Calculated properties

* triclinic Ca17CuMo5ReO36 [#1]: DFT (r2SCAN) volume 13.8 Å³/atom
* tetragonal CsPt50 [#87]: DFT (r2SCAN) volume 15.6 Å³/atom
* hexagonal Mg6CdBi [#187]: DFT-PBEsol volume 23.6 Å³/atom
* orthorhombic Cs4SnTe2Se2 [#62]: DFT (r2SCAN) volume 47.5 Å³/atom
* orthorhombic Pd13Be11Ga2 [#65]: DFT-PBEsol volume 11.5 Å³/atom
* hexagonal Na4Mg2Sn6B9N9Se16 [#187]: r²SCAN+rVV10 volume 19.7 Å³/atom
* orthorhombic NaCa5Nb6O19 [#36]: DFT (r2SCAN) volume 12.6 Å³/atom
* orthorhombic AlSI [#29]: HSE06+D3 volume 29.2 Å³/atom